Calculated properties

formula; symmetry; system; functional; εs; measured
LaAsO4; I41/a, No. 88; at 1.5 GPa; DFT-r2SCAN; 14.2; -
CsYHgF6; P312; +1% uniaxial strain along [0001]; DFT-r2SCAN; 6.9; -
Cs2MgI3Cl; Immm, No. 71; -; DFT-PBEsol; 8.6; -
Mg4SeTe3; I-42m, No. 121; -; DFT-r2SCAN; 7.2; -
fluorite CaF2; -; +2% axial strain in the [110] direction; r2SCAN+D4; 7.3; unstrained CaF2 (Fm-3m): static permittivity 6.8 (at 100 kHz)
YGe2TaO8; I-4m2, No. 119; -; r2SCAN+D3(BJ); 14.1; -
BaZrO3; I4/mcm, No. 140; -; r2SCAN+D3(BJ)-ATM; 49.8; BaZrO3 (cubic perovskite, Pm-3m): static permittivity 43
CsCdInBr2Cl4; C2; on the lattice of CsZnInBr2Cl4; DFT-r2SCAN; 6.3; -
Y6MoO12; R-3, No. 148; -1.5% axial strain in the [11-20] direction; DFT-PBEsol; 26.3; -
Mg3ZnSi2O8; P-3m1, No. 164; -; DFT-PBEsol; 10.1; -
TeO2; Fdd2, No. 43; (001) plane strained biaxially by +3%, remaining dimensions unchanged; DFT-PBEsol; 22.2; unstrained TeO2 (P41212): static permittivity 23.4 (single crystal, 298 K)
ScBiO4; P2/c, No. 13; -; DFT-r2SCAN; 17.7; -